Simulation summary

| formula | symmetry | method | bare Drude plasma energy [eV] | energy of the lowest-lying plasmon [eV] | photon-energy span of the clear window above the plasmon [eV] | localised surface plasmon Q factor (−ε1/ε2) for 633 nm light | solar-weighted absorptance of an optically thick sample [%] | daylight transmittance of a 10 nm film [%] |
|---|---|---|---|---|---|---|---|---|
| SrNi3P3 | Pm-3n | DFT-r2SCAN | 4.28 | 3.34 | 0.00 | 1.4 | 32 | 39 |